Simulation summary

We ran ωB97X-D3(BJ) on the transition state of the gas-phase protolysis RhCl3 + HCOOH → Rh(HCOO)Cl2 + HCl (singlet path) and found that its incipient H–Cl bond distance is 1.35 Å and its Mayer bond order (MBO) of the H–Cl bond being formed is 0.79. We ran RPBE on a single Cu adatom on Mo(110) with Ge in a quarter of its top layer (remark: the same calculation in r2SCAN+rVV10 missed its lab check on metal adatoms; the added element's arrangement is assumed) and found that its E_ads (vs. isolated atom, negative = bound) is -2.665 eV. When N_i–Nb_Hf in m-hafnium oxide (charge +4, C1 symmetry, local vibrational mode: the 2nd highest of 2) is calculated with PBEsol at r²SCAN's lattice (remark: its lab check passed, but had no case like this; may lie within the host's longitudinal optical band), the harmonic wavenumber is 848 1/cm. We ran ωB97X-D3(BJ) on the gas-phase abstraction Pt(MeCp)(CH3)3 + H → Pt(cyclo[C(CH2)CHCHCHCH])(CH3)3 + H2 and found that its entropy of reaction at 298 K and 1 bar is 12.0 J/(mol K) and its change in zero-point energy on reaction is -9.1 kJ/mol.